DFT results

According to hybrid DFT (HSE06), a neutral H monovacancy in a sheet of HI2La (64-atom supercell) has an ionization potential of 4.52 eV. According to DFT-PBEsol, Sn-site Ge in a sheet of SnPtO4 (tin platinum oxide) (doped with 25% germanium) has an ionization potential of 7.36 eV. According to rVV10, a sheet of TlAu3O6 (C2/m) (2 layers) has an ionization potential of 6.80 eV. According to MS1, the (010) facet of CsSe2TeTl (C2/m) (t_film = 8.1 Å) has an ionization potential of 3.90 eV.